Calculated properties

## α-cristobalite SiO2(101) with a surface NH2 density of 4.9 nm⁻², etch step (*O)3SiF + H2O(g) → (*O)2SiF(OH) + *OH (H2O breaking the Si-O back bond), 1.63 nm² cell
rev-vdW-DF2//r2SCAN+rVV10 results
remark: not checked against measurements; the surface is metastable, as it has a lower form
adsorption energy before reaction (negative if bound): -0.47 eV
reaction energy (from the separated reactants to the product): -0.21 eV